With GGA-PBEsol, we obtain for Hf2BiKO6 (Amm2, orthorhombic) (pressure: 10 GPa) (remark: doubtful) a conduction-band effective mass of 1.00 mₑ. Calculations on erniggliite (Tl2As2SnS6) (+1% [0001] uniaxial strain) with GGA-PBE yield a conduction-band effective mass of 0.53 mₑ. With GGA-PBE, we obtain for HfSnO4 (P-421m, tetragonal) a conduction-band effective mass of 0.38 mₑ. Calculations on InScH2F2 (R3m, rhombohedral) with vdW-DF-cx yield a conduction-band effective mass of 0.30 mₑ. With GGA-PBE, we obtain for Ca4AsBiO (I4mm, tetragonal) a conduction-band effective mass of 0.25 mₑ. Calculations on MoSSe (P63mc, hexagonal) (ε = +1.6% along [1-100], all other strain components zero) with GFN1-xTB (tight binding) (remark: doubtful: it relaxed to a cell whose proportions differ from the given one's by over 8%) yield a conduction-band effective mass of 0.86 mₑ. With GGA-PBEsol, we obtain for TaAlO4 (C2/m, monoclinic) ((001)-plane biaxial strain: -3.6%) a conduction-band effective mass of 1.05 mₑ. Calculations on In4Ga4SSe7 (P3m1) (-1.5% biaxial strain in the (0001) plane) with r²SCAN+D3(BJ) yield a conduction-band effective mass of 0.17 mₑ. Calculations on ZnMgO2 (Pm, monoclinic) ((010)-plane biaxial strain: +1%) with GGA-PBEsol yield a conduction-band effective mass of 0.25 mₑ. With WC, we obtain for Ga2YN3 (Immm, orthorhombic) a conduction-band effective mass of 0.12 mₑ. Calculations on SnGe4SeTe4 (Cm, monoclinic) ((100)-plane biaxial strain: -2%) with DFT-LDA (remark: doubtful: the gap is so narrow that the bands may be inverted) yield a conduction-band effective mass of 0.22 mₑ. With PBEsol+D3(BJ), we obtain for SnZnO2 (P4mm) (remark: doubtful) a conduction-band effective mass of 0.32 mₑ.